Formula, System, Method, Remark, Result
amorphous In-Ga-Zn-O (In:Ga:Zn = 3:1:1), "In atom (neighbours O at 2.09, 2.09, 2.16 and 2.24 Å; H at 2.23 Å; nearest metal Ga at 2.83 Å; 2.1 Å from the defect) at an O vacancy holding one H (charge 0; as H on metal; the missing O was bonded to 2 In, 1 Ga and 1 Zn; nearest metals In at 2.0 Å, In at 2.1 Å, In at 2.5 Å, Zn at 2.6 Å and Ga at 3.2 Å)", r²SCAN, a learned potential made the glass; this form is never the stable one in HSE06, l = 0 component of the spin population in the atom's PAW augmentation sphere 0.044 electrons; p spin population ρp inside the atom's PAW sphere 0.036 electrons; d contribution to the atomic spin moment inside the PAW sphere 0.009 electrons
free-standing (10-11) film of 4 cation layers cut from hexagonal (P-3m1) La2O3, "bare slab, Miller indices for a 3.9 × 3.9 × 6.1 Å cell", HSE06 on r²SCAN+rVV10 geometries, not checked against measurements; the k-mesh can miss a band edge, depth of the bulk conduction band minimum below the mean vacuum level of the two faces -2.76 eV